Calculated properties

- Cr2K2MnS6 (space group C2/m, no. 12), double counting: following, kelvin: 600: r2SCAN+DMFT at 600 K magnetic ions' share of the states at the poorer edge of the gap by DMFT, taken as 0 if there is no gap or a wide band sets it 42 %
- C2CaNiO6 (space group R-3, no. 148), double counting: following, kelvin: 600: r2SCAN+DMFT at 600 K magnetic ions' share of the states at the poorer edge of the gap by DMFT, taken as 0 if there is no gap or a wide band sets it 50 %
- NiO4Ta (space group I4_1md, no. 109), double counting: following, kelvin: 600: r2SCAN+DMFT at 600 K magnetic ions' share of the states at the poorer edge of the gap by DMFT, taken as 0 if there is no gap or a wide band sets it 0.00 %
- B2 MnRh, double counting: fixed, kelvin: 600: PBEsol+DMFT at 600 K with a fixed double counting magnetic ions' share of the states at the poorer edge of the gap by DMFT, taken as 0 if there is no gap or a wide band sets it 0.00 %